DFT results

scalar-relativistic r2SCAN predicts that an isolated Ar⁰–Se⁰ atom pair (lowest state found, E(AB) − E(A) − E(B)) (remark: not checked against measurements) has an E_int at R = 1.8 Å of 4.172 eV, an E_int at R = 2 Å of 2.204 eV, an E_int at R = 2.2 Å of 1.510 eV, an E_int at R = 2.4 Å of 1.007 eV, an E_int at R = 2.6 Å of 0.493 eV and an E_int at R = 2.8 Å of 0.228 eV. scalar-relativistic CCSD(T) gives an isolated He⁰–Tl⁰ atom pair (lowest state found, E(AB) − E(A) − E(B)) (remark: not checked against measurements; lacks spin-orbit coupling, which matters here) an E_int at R = 0.6 Å of 163.6 eV, an E_int at R = 0.7 Å of 100.2 eV, an E_int at R = 0.8 Å of 63.86 eV, an E_int at R = 0.9 Å of 41.59 eV, an E_int at R = 1 Å of 27.44 eV and an E_int at R = 1.1 Å of 18.32 eV. scalar-relativistic PBE0 gives an isolated pair of neutral N and Xe atoms (lowest electronic state found, relative to the separate atoms) (remark: not checked against measurements) an E_int at R = 3 Å of 0.093 eV and an E_int at R = 3.25 Å of 0.031 eV. scalar-relativistic r2SCAN predicts that an isolated Ni⁰–Tc⁰ atom pair (lowest state found, E(AB) − E(A) − E(B)) (remark: not checked against measurements) has an E_int at R = 0.3 Å of 7744.4 eV, an E_int at R = 0.35 Å of 5199.1 eV, an E_int at R = 0.4 Å of 3607.7 eV, an E_int at R = 0.45 Å of 2569.2 eV, an E_int at R = 0.5 Å of 1883.1 eV and an E_int at R = 0.6 Å of 1016.2 eV. scalar-relativistic PBE0 predicts that an isolated Se⁰–Kr⁰ atom pair (lowest state found, E(AB) − E(A) − E(B)) (remark: not checked against measurements) has an E_int at R = 3.5 Å of 0.012 eV. scalar-relativistic MP2 gives an isolated Ni⁰–Cs⁰ atom pair (lowest state found, E(AB) − E(A) − E(B)) (remark: not checked against measurements) an E_int at R = 0.45 Å of 3114.1 eV, an E_int at R = 0.6 Å of 1213.7 eV, an E_int at R = 0.7 Å of 715.3 eV, an E_int at R = 0.8 Å of 429.6 eV, an E_int at R = 0.9 Å of 256.9 eV and an E_int at R = 1 Å of 154.9 eV. scalar-relativistic LDA gives an isolated neutral Pt–Pt atom pair (lowest state found, E(AB) − E(A) − E(B)) (remark: not checked against measurements; lacks spin-orbit coupling, which matters here) an E_int at R = 1.2 Å of 123.7 eV, an E_int at R = 1.3 Å of 77.05 eV, an E_int at R = 1.4 Å of 46.21 eV, an E_int at R = 1.5 Å of 26.70 eV, an E_int at R = 1.6 Å of 14.31 eV and an E_int at R = 1.8 Å of 1.533 eV. scalar-relativistic MP2 gives an isolated pair of neutral As and Ta atoms (lowest electronic state found, relative to the separate atoms) (remark: not checked against measurements; lacks spin-orbit coupling, which matters here) an E_int at R = 1 Å of 183.6 eV, an E_int at R = 1.1 Å of 116.0 eV, an E_int at R = 1.2 Å of 73.60 eV, an E_int at R = 1.3 Å of 46.82 eV, an E_int at R = 1.4 Å of 29.38 eV and an E_int at R = 1.5 Å of 17.88 eV.